Simulation summary

1. γ-Nb4N3 (space group I4/mmm): r2SCAN formation enthalpy -1.1 eV per atom
2. Al15Si8SbSe8 (space group C2): r²SCANh atomic volume 24 A^3/atom
3. Pr3Ni6Si2 (space group Im-3m), (100) surface, no spin: r2SCAN surface formation energy 1.4 J/m2
4. Sm2(CN2)3 (space group R-3c), spin polarisation off: r²SCAN+rVV10 volumetric mass density 3.67 g cm⁻³
5. tetragonal Mn2B (space group I4/mcm), (211) surface: r2SCAN ΔE_H* (r2SCAN) -0.76 eV
6. Sn4Se4Br (space group I4/m), (100) surface: RPBE WF 4.8 eV
7. BiInTe (space group P21/m): r²SCAN+rVV10 magnetic moment 0.0 μB/atom
8. Ir2Pt (space group P-3m1): r2SCAN magnetic moment 0.0 μB/atom
9. Ba6Sc2Ga4O15 (space group Cc): r2SCAN atomic volume 15 A^3/atom
10. Fe5Co4 (space group I4/mmm): r2SCAN atomic volume 11 A^3/atom
11. Sn11RuO24 (space group Pmmm): HSEsol volumetric mass density 7.09 g cm⁻³, energy above the lowest-energy combination of other phases 8 meV atom⁻¹
12. NdIr3B2 (space group P6/mmm): r2SCAN shear modulus μ 104 GPa, tensile modulus 273 GPa
13. Hf5O2 (space group C2/c), (20-1) surface: r²SCAN+rVV10 surface formation energy 2.2 J/m2
14. WC-type ZrSe: r2SCAN formation enthalpy -1.6 eV per atom
15. La2Pt4B (space group P21/m), (10-3) surface: r2SCAN surface formation energy 1.0 J/m2
16. Cu3Mn3O8 (space group C2/m): r2SCAN shear modulus μ 58 GPa, tensile modulus 156 GPa
17. Ba2LaCu3O7 (space group Pmmm): r²SCAN+rVV10 shear modulus μ 65 GPa, tensile modulus 168 GPa
18. Ba3Sb2O8 (space group R-3m): r2SCAN formation enthalpy -2.3 eV per atom
19. Gd3Al5O12 garnet, interstitial B atom: r2SCAN binding energy of a single interstitial B atom -5.70 eV, relaxation volume of one B interstitial 15.4 Å^3, change in total magnetic moment of the cell on adding one B atom 1 μ_B
20. AgH7C5O2 (space group P21/c): HSE06 computed electronic band gap 3.9 eV
21. Li2CaGeO4 (space group I-42m), (101) surface: r²SCAN+rVV10 surface formation energy 1.3 J/m2
22. Bi24NbSb7Te48 (space group P1): r²SCAN+rVV10 (remark: the magnetic order is undecided) magnetic moment 0.0 μB/atom
23. InS (space group Pnnm), substitutional N on the S site: r²SCAN, against HSE06's band edges donor ionisation energy (EC − ED) 1.98 eV, acceptor charge transition level referenced to the VBM 0.76 eV, deepest defect energy level (above the VBM or below the CBM, whichever is closer) 0.76 eV, photon energy ħω_max at the maximum of the defect emission band 0.96 eV, classical capture barrier height in the configuration coordinate diagram 0.48 eV
24. CaMgTi2O6 (space group R3): r2SCAN bulk modulus B0 159 GPa